First-principles data

We ran r2SCAN+rVV10 on the (11-20) surface of Rb3CuSe2 (R-3c) and found that its ionization energy is 2.70 eV.